{"compound": "wurtzite AlN with Hf on 2.08% of the cation sites and C on 2.08% of the anion sites", "system": "stress-free, one quasi-random Al47HfCN47 cell, lowest unconstrained path found for polarization reversal in 48 formula units", "method": "r²SCAN+rVV10", "remark": "not checked against measurements", "energy barrier to polarisation reversal, ΔEb [meV per formula unit]": 85.6}